With HSE06 with spin-orbit coupling where it matters, we obtain for SiNBr (Pca2$_1$) (carriers: electrons) a CBM effective mass of 0.43 m₀.